According to HSEsol, BaSi2 (space group P4332) has a calculated largest gap near EF of 0.310 eV and a calculated highest occupied to lowest unoccupied eigenvalue gap of 0.310 eV. Experiment gives BaSi2 (orthorhombic) a band gap of 1.3 eV (polycrystal, resistivity vs temperature).